When tetragonal Dy₂Ni₂Sn [P4/mbm, tetragonal] is calculated with DFT (r2SCAN) (remark: metallic, and in good metals electrons carry most of the heat), the electronic thermal conductivity by Wiedemann Franz at 300 K is 27 W/(m K), the bulk over shear modulus is 2.49, the longitudinal sound speed is 3.90 km/s, the transverse sound speed is 1.99 km/s, the mean sound speed is 2.23 km/s, the Debye temperature is 247 K and the minimum lattice thermal conductivity is 0.61 W/(m K).
When RbCuZrTe2S [Cmcm] is calculated with r2SCAN+rVV10, the quadrupole coupling size (Cu) is 16.0 MHz, the highest NQR line (Cu) is 8.94 MHz, the field gradient Vzz (Zr) is -2.62 ×10²¹ V/m², the field gradient's asymmetry (Zr) is 0.14, the quadrupole coupling size (Zr) is 11.2 MHz and the highest NQR line (Zr) is 3.34 MHz.
We ran r2SCAN shifted to the HSE06 gap on Cs2LiCuH4 [Fddd] and found that its onset of direct absorption at 1 per μm is 3.08 eV, its computed onset above band gap is 0.03 eV, its onset of direct absorption at 10 per μm is 3.89 eV, its direct absorption at 589 nm is 0.00 per μm and its efficiency of an ideal solar cell 0.5 μm thick by direct absorption is 3.5 %.
When tetragonal Ta₂Ni₃ [P4/nmm, tetragonal] is calculated with DFT (r2SCAN), the states at Fermi level with spin-orbit coupling is 0.43 per eV per atom and the cohesive energy with spin-orbit coupling is 6.04 eV/atom.